Calculated properties

- diamond-cubic Ge, (110) surface, 8.0-Å-thick slab passivated with hydrogen: GGA-PBEsol CBM depth below vacuum 3.52 eV
- SnSiO4 (space group Cmmm, No. 65), (010) surface, d_slab = 12.9 Å: GGA-PBE CBM depth below vacuum 5.68 eV
- tin silicide SnSi5 (space group Imm2, No. 44), (010) surface, 5.9-Å-thick slab passivated with hydrogen: LDA CBM depth below vacuum 3.34 eV
- Sc2SeTe2, atomically thin sheet: HSE (remark: doubtful) CBM depth below vacuum 4.41 eV